BEEF-vdW predicts that CuHf$_3$N$_4$ [Pm-3m, #221] (remark: without LO-TO splitting) has a highest zone-center phonon frequency of 532 cm-1.